Formula; Space group; Functional; Magnetic moment per atom [μB per atom]
Nb2FeO6; C2/m, #12; hybrid DFT (HSE06); 0.44